rock salt rubidium fluoride [Fm-3m]
functional: PBEsol
remark: doubtful
directionally averaged hole effective mass (harmonic mean): 2.727 m_e

Tl4CdHgSi2Se8 [P-42m], on the lattice of Tl4CdHgSi2Te8
functional: PBEsol
directionally averaged hole effective mass (harmonic mean): 1.014 m_e
median of the optical transition energies: 3.769 eV

orthorhombic Na<sub>2</sub>SnBr<sub>4</sub> [Cmmm]
functional: WC
remark: doubtful
directionally averaged hole effective mass (harmonic mean): 1.361 m_e

Rb2GeBr2I2 [I4/mmm], +2% biaxial strain in the (001) plane
functional: PBEsol
directionally averaged hole effective mass (harmonic mean): 0.200 m_e
E<sub>strain</sub>: 3.979 meV/atom
average in-plane stress (σ<sub>xx</sub> + σ<sub>yy</sub>)/2 (tensile > 0): 0.817 GPa

tetragonal WO3 [P4/ncc], +1.2% uniaxial strain along [100]
functional: PBEsol
remark: doubtful
directionally averaged hole effective mass (harmonic mean): 1.661 m_e

SrMg4O5 [C2/m]
functional: r2SCAN
directionally averaged hole effective mass (harmonic mean): 0.988 m_e

GaAl4As2Sb3 [I-4m2], -1.5% biaxial strain in the (001) plane, other dimensions held
functional: AK13
directionally averaged hole effective mass (harmonic mean): 0.269 m_e

C4H5N3O2 [P1], at 6 GPa
functional: EV93
directionally averaged hole effective mass (harmonic mean): 1.571 m_e

trigonal Sr<sub>2</sub>CdZnO<sub>2</sub>S<sub>2</sub> [P3m1]
functional: LAK
directionally averaged hole effective mass (harmonic mean): 0.693 m_e

cubic Li<sub>2</sub>MoSe<sub>4</sub> [Fd-3m]
functional: r2SCAN
directionally averaged hole effective mass (harmonic mean): 0.450 m_e

monoclinic Hg<sub>3</sub>Zn<sub>2</sub>CdS<sub>3</sub>Se<sub>3</sub> [Cm]
functional: r2SCAN
directionally averaged hole effective mass (harmonic mean): 0.156 m_e

monoclinic Mo<sub>3</sub>S<sub>4</sub>Se<sub>2</sub> [Cm], +3% biaxial strain in the (001) plane, other dimensions held
functional: r2SCAN+D3(BJ)
directionally averaged hole effective mass (harmonic mean): 0.762 m_e
E<sub>strain</sub>: 15.60 meV/atom
average in-plane stress (σ<sub>xx</sub> + σ<sub>yy</sub>)/2 (tensile > 0): 4.369 GPa

cubic K<sub>2</sub>HfPoO<sub>6</sub> [Fm-3m]
functional: SCAN
remark: doubtful
directionally averaged hole effective mass (harmonic mean): 1.422 m_e

cubic neon [Im-3m], +3% biaxial strain in the (001) plane
functional: HSE06+D3
remark: doubtful: two programs disagree under rVV10
directionally averaged hole effective mass (harmonic mean): 6.126 m_e

orthorhombic K<sub>4</sub>Au<sub>2</sub>PBi [Amm2], -2% uniaxial strain along [100]
functional: PBEsol
remark: doubtful
directionally averaged hole effective mass (harmonic mean): 1.217 m_e

triclinic In<sub>4</sub>SiGeS<sub>10</sub> [P1]
functional: PBEsol
directionally averaged hole effective mass (harmonic mean): 0.690 m_e

Ge<sub>2</sub>Bi<sub>2</sub>Se<sub>5</sub>, atomically thin sheet
functional: r2SCAN
remark: doubtful
directionally averaged hole effective mass (harmonic mean): 1.024 m_e

tetragonal Sr<sub>4</sub>Sn<sub>3</sub>O<sub>10</sub> [I4/mmm], +1.6% biaxial strain in the (100) plane
functional: r2SCAN
directionally averaged hole effective mass (harmonic mean): 1.309 m_e
E<sub>strain</sub>: 6.467 meV/atom
average in-plane stress (σ<sub>xx</sub> + σ<sub>yy</sub>)/2 (tensile > 0): 4.758 GPa

rhombohedral zinc aluminum selenide [R-3m], +3% biaxial strain in the (0001) plane, other dimensions held
functional: r2SCAN+D3(BJ)
directionally averaged hole effective mass (harmonic mean): 0.772 m_e
E<sub>strain</sub>: 17.31 meV/atom
average in-plane stress (σ<sub>xx</sub> + σ<sub>yy</sub>)/2 (tensile > 0): 3.812 GPa

trigonal MgHg<sub>2</sub>Zn<sub>3</sub>Te<sub>6</sub> [P3m1], -2.4% biaxial strain in the (10-10) plane
functional: PBEsol
directionally averaged hole effective mass (harmonic mean): 0.126 m_e
E<sub>strain</sub>: 8.514 meV/atom
average in-plane stress (σ<sub>xx</sub> + σ<sub>yy</sub>)/2 (tensile > 0): -1.798 GPa

SrB2O4 [Cccm]
functional: SCAN
directionally averaged hole effective mass (harmonic mean): 2.220 m_e
median of the optical transition energies: 14.31 eV

BeAsP [Pna21]
functional: PBEsol
directionally averaged hole effective mass (harmonic mean): 0.556 m_e

cubic silicon tetrabromide [I-43m], at 0.5 GPa
functional: TASK
directionally averaged hole effective mass (harmonic mean): 1.773 m_e

monoclinic La<sub>4</sub>PdO<sub>7</sub> [C2/m], -4.5% uniaxial strain along [100], other dimensions held
functional: PBEsol
directionally averaged hole effective mass (harmonic mean): 1.883 m_e
E<sub>strain</sub>: 27.49 meV/atom
stress along the uniaxial loading direction (positive for tension): -13.37 GPa